{"formula": "RhAl", "sg": "Pm-3m", "case": "Ar trapped at a vacancy of Al, Ar next to 8 Rh and 6 Al", "xc": "r²SCAN", "QTAIM atomic charge q(Ar) [e]": -0.17, "argon atomic volume V from Bader partitioning [Å3]": 13.5}
{"formula": "an extra Ar atom in amorphous WSi2", "case": "in one cell, at the highest saddle of the easiest endless path, with nearby atoms Si 2.39, W 2.39, Si 2.80 Å away", "xc": "r²SCAN", "remark": "a learned potential made the glass", "atoms-in-molecules (AIM) net charge on the Ar atom [e]": -0.21, "approximate partial molar volume of argon (per atom) [Å3]": 28.2, "maximum host-atom displacement (Si atom) [angstrom]": 1.41}
{"formula": "tantalum nitride (TaN)", "sg": "P-6m2, No. 187", "case": "argon trapped by the tantalum vacancy, Ar coordination: 6 N + 8 Ta", "xc": "r²SCAN", "QTAIM atomic charge q(Ar) [e]": -0.14, "argon atomic volume V from Bader partitioning [Å3]": 13.7}